First-principles data

With optB88-vdW//r²SCAN+rVV10, we obtain for the reaction thiophene → C4H4S* (with its ring open) on bare Ru(0001) slab (1.01 nm² cell) (remark: not checked against measurements) a ΔE<sub>r</sub> for forming the adsorbed products from the non-interacting reactants of -3.39 eV.